First-principles data

crystal	symmetry	functional	volume per atom [Å3/atom]
monoclinic BeHgZnCdS₄	Cm	PBEsol	20.4